lead tin oxide (PbSnO2) (P4mm, No. 99), isolated sheet, 3 layers by HSE06@PBE (remark: doubtful) -> electron affinity 5.05 eV